Calculated properties

According to MACE-MPA-0 (machine-learned potential), Fe1 Pd2 Pt1 [Fm-3m] has a wavenumber of the lowest-lying optical phonon at the Brillouin zone centre (negative if imaginary) of 114.4 cm⁻¹.
According to GGA-PBE, Ni2 Re1 Sn1 [Fm-3m] has a wavenumber of the lowest-lying optical phonon at the Brillouin zone centre (negative if imaginary) of 117.7 cm⁻¹.